DFT results

r2SCAN+rVV10 predicts that C20H10O18Sm2 [P-1] has an elastic tensor component C24 of -18.9 GPa, an elastic tensor component C25 of 0.6 GPa, an elastic tensor component C26 of -11.6 GPa, an elastic tensor component C34 of -2.1 GPa, an elastic tensor component C35 of -3.8 GPa and an elastic tensor component C36 of -1.1 GPa.
r2SCAN+rVV10 gives Y4SiI5 [C2/m] a mean Bader basin volume V_Bader of Y of 17.4 Å^3, a mean Bader basin volume V_Bader of Si of 35.3 Å^3 and a mean Bader basin volume V_Bader of I of 45.2 Å^3.
r2SCAN meta-GGA predicts that CaIr2In9 [P6/mmm] has a volume per atom of 24.1 Å3/atom.
r2SCAN meta-GGA predicts that YTaPd6 [P4/mmm] has an interband ε_2 at 3 eV of 21 and an interband ε_2 at 5 eV of 8.9.
r2SCAN+rVV10 shifted to the HSE06 gap predicts that Cs2OsCl4F2 [I4/mmm] has a RI at 589 nm (polarization ⊥ c) of 1.80 and a refractive index n_c at 589 nm of 1.70.
Experimentally, BaNi2P2 (I4/mmm) has a band gap of 0 eV (122 type, a metal, no gap). HSE06 hybrid DFT gives BaNi2P2 [I4/mmm] a calculated energy band gap of 0.00 eV.
r2SCAN meta-GGA predicts that BiRhTiO6 [P312] has an elastic tensor component C11 of 222 GPa, an elastic tensor component C12 of 71.0 GPa, an elastic tensor component C13 of 69.7 GPa, an elastic tensor component C33 of 143 GPa, an elastic tensor component C44 of 92.5 GPa and an elastic tensor component C15 of 4.0 GPa.
r2SCAN+U shifted to the HSE06 gap gives MgV5O12 [P1] a long-wavelength refractive index of 2.48, a high-frequency dielectric constant of 6.15, a refractive index n (λ = 589 nm) of 2.92, a long-wavelength birefringence of 0.087, a Δn(589 nm) of 0.247 and an energy at which direct absorption first reaches 1 per micrometre of 2.09 eV.
r2SCAN+U gives Sr3Fe2ScO9 [P-3m1] a 3d orbital population per Fe atom (occupied states) of 5.6, a centre of gravity of the occupied Fe 3d states with respect to the Fermi energy of -5.83 eV, a 3d orbital population per Sc atom (occupied states) of 1.3, a centre of gravity of the occupied Sc 3d states with respect to the Fermi energy of -3.02 eV, a 2p orbital population per O atom (occupied states) of 5.1 and a centre of gravity of the occupied O 2p states with respect to the Fermi energy of -2.35 eV.
r2SCAN meta-GGA gives Mg2Au3Ga2 [C2/m] a L* value of 82, a colour parameter a* of 2, a yellowness (b*) of -4 and a metric chroma C*_ab of 4.
r2SCAN meta-GGA gives NbRh5Zn4 [P4/mmm] a minimum rhodium–zinc bond distance d_min of 2.57 Å and a minimum niobium–rhodium bond distance d_min of 2.66 Å.
r2SCAN meta-GGA predicts that Pd9Sn2Te [P4/mmm] has a reflectance at 450 nm of 62 %, a reflectance at 550 nm of 63 %, a reflectance at 633 nm of 64 % and a reflectance at 650 nm of 63 %.
r2SCAN with spin–orbit coupling predicts that C12H12CaN2O8 [P21/c] has a spin splitting ΔE_VB of 0.00 meV, a valence-band spin-splitting coefficient α of 0.00 eV Å, a spin-splitting energy ΔE (CB) of 0.00 meV and a spin-splitting parameter α of the conduction band of 0.00 eV Å.
r2SCAN meta-GGA gives LuNi2Be3 [P6/mmm] a magnitude of C_Q(Ni) of 17.8 MHz, a highest Ni NQR frequency of 8.91 MHz, a Be-site V_zz of 0.45 ×10²¹ V/m², a (V_xx − V_yy)/V_zz at the Be site of 0.68, a magnitude of C_Q(Be) of 0.572 MHz and a highest Be NQR frequency of 0.307 MHz.
r2SCAN meta-GGA gives LaReCdH6 [F-43m] a splitting of the top two valence bands of 0.01 eV.
r2SCAN with spin–orbit coupling predicts that BaAg2SiSeS3 [Cm] has a r²SCAN energy gap with spin-orbit interaction of 1.24 eV.
r2SCAN meta-GGA gives Sc3MgC [C2/m] a mean Bader basin volume V_Bader of Sc of 16.8 Å^3, a mean Bader basin volume V_Bader of Mg of 30.4 Å^3 and a mean Bader basin volume V_Bader of C of 19.8 Å^3.
HSE06 hybrid DFT gives Li3Sc3ZrS8 [R-3m] a calculated energy band gap of 2.22 eV.
r2SCAN meta-GGA gives CaRhGa2 [Cmcm] a minimum rhodium–gallium bond distance d_min of 2.54 Å and a minimum calcium–rhodium bond distance d_min of 2.86 Å.
r2SCAN+rVV10 predicts that CuHPO3·2H2O [P21/c] has a 2p orbital population per O atom (occupied states) of 5.1 and a band center ε_2p − E_VBM of occupied O states of -4.06 eV.
r2SCAN meta-GGA predicts that SrAg8In4 [I4/mmm] has a L* value of 89, a colour parameter a* of 2, a yellowness (b*) of 5 and a metric chroma C*_ab of 5.
r2SCAN+rVV10 predicts that K2LiTe2 [C2/m] has an average electron effective mass of 0.53 m₀.
r2SCAN shifted to the HSE06 gap gives Pb2PuO5 [C2/m] a calculated blueshift of the absorption onset from the bandgap of 0.22 eV, an energy at which direct absorption first reaches 10 per micrometre of 3.22 eV, a direct-transition absorption coefficient α(589 nm) of 0.00 per μm and an ideal solar cell efficiency for a 0.5 μm thick absorber with direct absorption only of 6.5 %.
r2SCAN meta-GGA predicts that ScVP [P4/nmm] has a mean Bader basin volume V_Bader of Sc of 11.5 Å^3, a mean Bader basin volume V_Bader of V of 11.6 Å^3 and a mean Bader basin volume V_Bader of P of 22.8 Å^3.